First-principles data

With optB88-vdW//r2SCAN+rVV10, we obtain for the reaction MoF6 → MoF5* + F* on hydroxyl-covered (1̄11) face of monoclinic-phase HfO₂ with 2.3 singly coordinated and 2.3 bridging OH species per nm² (1.31 nm² surface unit cell) (remark: r2SCAN+rVV10 missed its lab check on barriers; a higher saddle may lie on the way; an unconfirmed saddle; includes a rearrangement of the surface; other bonds change too; the adsorbed and transition states count from slightly different forms of the surface; the adsorbed molecule has a nearly broken bond) an activation barrier from the adsorbed state of 0.77 eV. With transition-state theory on r2SCAN+rVV10, we obtain for the reaction O-H* + Ru(tmm)(CO)3 → O-Ru(CO)3(tmm·H)* (Ru(tmm)(CO)3 = tricarbonyl(trimethylenemethane)ruthenium) at a full inhibitor layer of (dimethylamino)trimethylsilane (bound by SiMe3(NMe2) → SiC3H9* + C2H6N*; 0.7 per nm²) on dehydrated surface of amorphous SiO₂ bearing strained, exposed Si centers and 1.4 free OH groups per square nanometer (1.45 nm² surface unit cell, gas-phase pressure of 10 Pa) (remark: not checked against measurements; one patch of a glass that a learned potential made; the slab has a lower form; with estimated vibrations) an activation energy for reaction out of the adsorbed state from the Arrhenius equation at 250 °C of 1.14 eV, a log10(ν / s⁻¹) of the reaction out of the adsorbed state at 250 °C of 12.7, a base-10 logarithm of the unimolecular rate constant from the adsorbed state in s⁻¹ at 250 °C of 1.7, a decadic logarithm of the reverse reaction rate constant, k in s⁻¹, at 250 °C of 1.7 and a log10 of the forward rate per site in s⁻¹ at 250 °C, ignoring the reverse reaction of -5.6. Calculations on Mo(CO)6 adsorbed on a full inhibitor layer of CF3COOH (bound by CF3COOH → C2O2F3* + ½ H2; 5.6 per nm²), less one molecule per cell, on bare TiN(100) slab (1.78 nm² surface unit cell) with r2SCAN+rVV10 yield a shortest C–F distance between the molecule and an inhibitor (C in the molecule, F in the inhibitor) of 2.97 Å, a height of the precursor Mo atom above the topmost heavy atom of the undisturbed layer of 2.0 Å and a net Bader charge on the adsorbed molecule of 0.02 e. Calculations on the reaction [C6H5N]H* + Zr(NMe2)4 → [C6H5N]Zr(NMe2)3* + HNMe2 (Zr(NMe2)4 = tetrakis(dimethylamido)zirconium) at a full inhibitor layer of aniline (bound by aniline → C6H6N* + ½ H2; 2.7 per nm²) on bare W(110) (1.48 nm² cell, gas at 10 Pa) with transition-state theory on r2SCAN+rVV10 (remark: not checked against measurements; with estimated vibrations) yield a log10 of the site-normalised net rate (s⁻¹) at 150 °C, parallel reactions not considered of -4.2, a log10 of the site-normalised net rate (s⁻¹) at 250 °C, parallel reactions not considered of -4.8 and a log10 of the site-normalised net rate (s⁻¹) at 350 °C, parallel reactions not considered of -5.1. With transition-state theory on rev-vdW-DF2//r2SCAN+rVV10, we obtain for the reaction HfCp(NMe2)3 → C11H22HfN3* + H* (by C-H scission; HfCp(NMe2)3 = (cyclopentadienyl)tris(dimethylamido)hafnium) at a full inhibitor layer of 1-octanethiol (bound by OctSH → C8H17S* + ½ H2; 5.7 per nm²) on bare Ru(0001) slab (1.57 nm² surface unit cell, gas-phase pressure of 10 Pa) (remark: not checked against measurements; from a constrained structure, not a true saddle; the inhibitors move aside, over an unknown barrier; with estimated vibrations) an activation energy for reaction out of the adsorbed state from the Arrhenius equation at 250 °C of 8.08 eV, a base-10 logarithm of the unimolecular rate constant from the adsorbed state in s⁻¹ at 250 °C of -69.5 and a log10 of the fraction of impinging molecules that react at 250 °C of -85.4. With r2SCAN+rVV10, we obtain for MoO2Cl2 adsorbed on a full inhibitor layer of (dimethylamino)trimethylsilane (bound by SiMe3(NMe2) → SiC5H14N* + ½ H2; 1.9 per nm²), less one molecule per cell, on bare Cu(110) (1.08 nm² cell) a d(O_ads–Cu_surf), shortest of 1.95 Å, a d(Cl_ads–Cu_surf), shortest of 2.25 Å, a d(Mo_ads–Cu_surf), shortest of 2.54 Å, a height of the precursor Mo atom above the topmost heavy atom of the undisturbed layer of -2.8 Å and a net Bader charge on the adsorbed molecule of -1.22 e.